Calculated properties

## Er2Zr2O7 (C2/m)
PBEsol results
maximum spin magnetic moment on a single atom: 2.867 Bohr magnetons

## Mn4RhCo3(1 0 0) surface (I4/mmm), film thickness 6.1 Å
PBEsol results
net magnetic moment μ: 2.0 Bohr magnetons per atom

## MoFeIr6 (P4/mmm), neutral point defect V_Fe, supercell size: 32 atoms
PBEsol results
remark: not the ground state
average DOS within approximately ±0.4 eV of the Fermi level: 0.860 states/eV per atom
spin polarization ratio near the Fermi energy: 7.25 %
total magnetic moment per cell: 8.791 Bohr magnetons
maximum spin magnetic moment on a single atom: 2.659 Bohr magnetons

## Fe3PtNi4 (Pmmm), neutral point defect V_Pt, supercell size: 32 atoms
PBEsol results
average DOS within approximately ±0.4 eV of the Fermi level: 0.925 states/eV per atom
spin polarization ratio near the Fermi energy: -45.55 %
total magnetic moment per cell: 43.84 Bohr magnetons
maximum spin magnetic moment on a single atom: 2.968 Bohr magnetons

## Mn2Co3Al (Cmmm)
optB88-vdW results
calculated band gap Eg: 0.0 eV

## Hf4InC2As(11-20) surface (P-6m2), film thickness 8.3 Å
BEEF-vdW results
remark: doubtful: it includes the strain energy of another functional's geometry
surface energy γ: 2.1 J m-2

## Ti2Pd2InGa (P-6m2), point defect Mn_Ti, sublattice concentration 1/12
SevenNet-l3i5 (machine-learned potential) results
substitution energy: 0.6 eV

## ordered Sn0.75Ge0.25O2 (Cm), neutral point defect V_Sn (site 1 of 3), 36-atom host supercell, chemical potentials taken from the elemental phases
HSE06 results
remark: doubtful: it includes the strain energy of another functional's geometry
defect formation energy: 12.2 eV